DFT results

When tetragonal Nb₄Sr₃Li₂O₁₃ (I4/mmm) is calculated with r2SCAN, the plasma frequency along a is 3.61 eV, the plasma frequency along b is 3.61 eV and the plasma frequency along c is 0.09 eV.

We ran r2SCAN+rVV10 on rhombohedral Ge₂Se₃ (R3̄m) and found that its plasma frequency along a is 4.19 eV, its plasma frequency along b is 4.19 eV, its plasma frequency along c is 2.79 eV and its highest plasma frequency of any direction is 4.19 eV.

When CdTl (P4/nmm) is calculated with r2SCAN+rVV10, the plasma frequency along a is 8.05 eV, the plasma frequency along b is 8.05 eV, the plasma frequency along c is 6.80 eV and the highest plasma frequency of any direction is 8.05 eV.

When orthorhombic RhCaAs₂ (Pnma) is calculated with r2SCAN+rVV10, the plasma frequency along a is 1.41 eV, the plasma frequency along b is 3.53 eV, the plasma frequency along c is 3.70 eV and the highest plasma frequency of any direction is 3.70 eV.

We ran r2SCAN+rVV10 on orthorhombic TaTe₃ (Cmcm) and found that its plasma frequency along a is 4.49 eV, its plasma frequency along b is 1.42 eV, its plasma frequency along c is 2.88 eV and its highest plasma frequency of any direction is 4.49 eV.

We ran r2SCAN+rVV10 on tetragonal Bi₂Sn₂Hg (I4/mmm) and found that its plasma frequency along a is 4.55 eV, its plasma frequency along b is 4.55 eV, its plasma frequency along c is 3.21 eV and its highest plasma frequency of any direction is 4.55 eV.

When orthorhombic La₅P₄Te (Immm) is calculated with r2SCAN+rVV10, the plasma frequency along a is 2.84 eV, the plasma frequency along b is 3.11 eV, the plasma frequency along c is 2.32 eV and the highest plasma frequency of any direction is 3.11 eV.

We ran r2SCAN+rVV10 on GdMnSi (P4/nmm) and found that its plasma frequency along a is 1.54 eV, its plasma frequency along b is 1.54 eV, its plasma frequency along c is 1.47 eV, its highest plasma frequency of any direction is 1.54 eV and its excess of the majority spin's squared plasma frequency over the minority's is 0.4 eV².

We ran r2SCAN+rVV10 on monoclinic K₂Sb₃Te₆ (C2/m) and found that its plasma frequency along a is 2.43 eV, its plasma frequency along b is 2.40 eV, its plasma frequency along c is 0.86 eV and its highest plasma frequency of any direction is 2.43 eV.

We ran r2SCAN+rVV10 on trigonal LiSb₄Te₇ (P3̄m1) and found that its plasma frequency along a is 1.96 eV, its plasma frequency along b is 1.96 eV, its plasma frequency along c is 1.00 eV and its highest plasma frequency of any direction is 1.96 eV.

We ran r2SCAN+rVV10 on orthorhombic RhBa (Cmcm) and found that its plasma frequency along a is 2.33 eV, its plasma frequency along b is 1.97 eV, its plasma frequency along c is 4.44 eV and its highest plasma frequency of any direction is 4.44 eV.

When cubic IrSrAs (P2₁3) is calculated with r2SCAN+rVV10, the plasma frequency along a is 2.59 eV, the plasma frequency along b is 2.59 eV, the plasma frequency along c is 2.59 eV and the highest plasma frequency of any direction is 2.59 eV.

We ran r2SCAN+rVV10 on orthorhombic Bi₂SnSr₂ (Immm) and found that its plasma frequency along a is 3.71 eV, its plasma frequency along b is 5.49 eV, its plasma frequency along c is 1.97 eV and its highest plasma frequency of any direction is 5.49 eV.

We ran r2SCAN+rVV10 on beta-MoB₂ and found that its plasma frequency along a is 5.57 eV, its plasma frequency along b is 5.57 eV, its plasma frequency along c is 7.55 eV and its highest plasma frequency of any direction is 7.55 eV.

When tetragonal Ta₃Ca₂Na₂O₁₀ (I4/mmm) is calculated with r2SCAN, the plasma frequency along a is 3.11 eV, the plasma frequency along b is 3.11 eV and the plasma frequency along c is 0.05 eV.

When trigonal Nb₇Ba₈O₂₄ (P3̄m1) is calculated with r2SCAN, the plasma frequency along a is 2.46 eV, the plasma frequency along b is 2.46 eV and the plasma frequency along c is 0.04 eV.